First-principles data

We ran HSE06@PBE on Ba5Cl2Br8 (space group P4/n) and found that its computed minimum vertical band gap is 5.621 eV.
Measurements on Si3N4 (c (cubic), Fd-3m) find a band gap of 4.8 eV. When β-silicon nitride (space group No. 176) (started as P63/m) is calculated with rSCAN, the computed minimum vertical band gap is 5.206 eV.